A Zn atom (bonded to 3 O; to 4 O without the defect; 2.58 Å from the defect) at an O vacancy holding two H (charge 0; as two H on metals; the missing O was bonded to 1 In, 1 Ga and 1 Zn; nearest metals Zn at 2.6 Å, In at 2.6 Å, Ga at 2.7 Å, Zn at 2.9 Å and Zn at 3.2 Å) in InGaZnO4 (amorphous, low density, 5.53 g/cm³) was studied in HSE06 on r2SCAN geometries (remark: such values missed their lab check; a learned potential made the glass), where its ⁶⁷Zn NQCC (C_Q) equals 47.3 MHz.

a polar o-phase (Pca21) ZrO2 (111) layer between two grounded Ni (111) contacts (6 cation planes thick, fcc Ni strained to fit the film, abrupt single-domain model, polarization counted from cubic fluorite, at the interface that the polarization points away from) was studied in r2SCAN+rVV10 (remark: not checked against measurements), where its vertical distance between the outermost film cations and the electrode's surface plane equals 2.72 Å, its intralayer buckling of the electrode's 1st layer equals 0.37 Å, its net Bader charge on the half of the electrode adjacent to the interface equals 1.45 e/nm², its mean magnetic moment in the electrode's first plane equals 0.75 μB, its average Bader charge of the film's outermost O atoms equals -1.27 e and its maximum height of the film's O atoms above its outermost cation plane equals 1.28 Å.

Within r2SCAN on HSE06 geometries, niobium in an interstitial position in Si (charge +1, spin 1, about C3v symmetry, nucleus: Si with 4 Si at 2.35 to 2.44 Å and 1 Nb at 2.75 Å, 2.75 Å from the atom with the most spin, mean of 3 alike) (remark: sensitive to the k-mesh) is found to have a net spin within the atom's Voronoi cell of 0.120 electrons.

Within HISS, an O vacancy with added S near the interface of amorphous Al2O3 on amorphous InGaZnO4 (1.5 Å into the amorphous InGaZnO4 from interface 1) (remark: one site in one model; a metastable level in HSE06; the glass itself may hold the carrier; the same calculation in HSE06 missed its lab check) is found to have an ε(+2/+1) − E_VBM, a-InGaZnO4 of 3.29 eV.

The reaction Mo(NtBu)2(NMe2)2 → Mo(NtBu)2(NMe2)* + NMe2* (Mo(NtBu)2(NMe2)2 = bis(tert-butylimido)bis(dimethylamido)molybdenum) at a full inhibitor layer of 3-hexyne (bound by hexyne → C6H9* + ½ H2; 2.8 per nm²), less one molecule per cell, on bare TiN(100) (1.78 nm² cell, gas at 10 Pa) was studied in transition-state theory on optB88-vdW//r2SCAN+rVV10 (remark: not checked against measurements; from a constrained structure, not a true saddle; with estimated vibrations), where its Arrhenius activation energy for reaction from the adsorbed state (250 °C) equals 1.50 eV, its log10 of the forward rate constant from the adsorbed state (s⁻¹) at 250 °C equals -5.9 and its log10 of the forward rate per site in s⁻¹ at 250 °C, ignoring the reverse reaction equals -9.9.

Within transition-state theory on optB88-vdW//r2SCAN+rVV10, pyridine adsorbed on amorphous TiO2 with 4.1 OH per nm² (1.46 nm² cell) (remark: not checked against measurements; one patch of a glass that a learned potential made) is found to have a k_B T² d ln k_des/dT for molecular desorption at 250 °C of 1.26 eV, a log10 of the first-order rate constant for molecular desorption in s⁻¹ at 150 °C of 2.0, a log10 of the first-order rate constant for molecular desorption in s⁻¹ at 250 °C of 4.9, a log10 of the first-order rate constant for molecular desorption in s⁻¹ at 350 °C of 6.9 and a log10 of the first-order rate constant for molecular desorption in s⁻¹ at 450 °C of 8.2.

a 5-layer stack of BN in Ab Ca Ab Ca Ac stacking (sites lettered from the bottom, anions in capitals) was studied in HSE06-D3(BJ) on r2SCAN+rVV10 geometries (remark: not checked against measurements), where its Δφ (electrostatic potential in vacuum, above minus below) equals -114.2 mV and its 2D electric polarization along the upward surface normal equals -1.011 pC/m.

Within B2GP-PLYP-D3(BJ)//ωB97X-D3(BJ), electron-impact cracking of GeHBr3 gas to GeBr3⁺ + H + 2e⁻ (remark: not checked against measurements) is found to have a thermodynamic threshold (T = 0 K) of 11.14 eV.

Within r2SCAN, tetragonal Pd2LuSi2 (space group No. 139) (remark: not checked against measurements) is found to have an electron-phonon coupling constant λ of 0.419, a transport electron-phonon coupling constant λ_tr along a of 0.474, a transport electron-phonon coupling constant λ_tr along c of 0.420 and an ω_ln (log-averaged phonon frequency) of 15.0 meV.

wurtzite ZnO alloyed with Mg at 66.7% of the cation sites (uniform switching path through layered-hexagonal, (0001) film, ε_biax = -2%, one quasirandom Mg32Zn16O48 cell) was studied in PBEsol, where its P_s = ΔP/2 along the c axis equals 87.4 μC/cm².

Within HISS, beryllium replacing carbon in 4H-SiC (space group No. 186) (C_k site, net magnetic moment 3 μB when the charge is +1 and 2 μB when it is 0) (remark: one charge is never the lowest (negative U); the same atoms are lower as another defect; the spin is unsure; from an extrapolated curve; such barriers missed their lab check, and real ones can be far lower) is found to have a classical barrier for electron capture at charge state +1 (configuration-coordinate diagram) of 1.32 eV.

Within rev-vdW-DF2//PBE0-D3(BJ), the gas-phase reaction CH3CH(CH3)NCHCH3 → CH3CHCH2 + CH3CHNH (remark: not checked against measurements) is found to have a ΔH_298K of reaction of 91.0 kJ mol⁻¹.